Computed values

La₃CuSiS₇ (P6₃); r2SCAN (remark: signs depend on the cell's orientation); second harmonic generation (SHG) coefficient d33 0.33 pm/V
Al2GeTe4 (I-4); r2SCAN (remark: signs depend on the cell's orientation); second harmonic generation (SHG) coefficient d14 -4.29 pm/V
Ca₄Al₆O₁₂(SO₄) (I4̄); r2SCAN (remark: signs depend on the cell's orientation); second harmonic generation (SHG) coefficient d31 0.22 pm/V; second harmonic generation (SHG) coefficient d14 -0.18 pm/V
Cu₂MgSiS₄ (Pmn2₁); r2SCAN (remark: signs depend on the cell's orientation); second harmonic generation (SHG) coefficient d33 -0.25 pm/V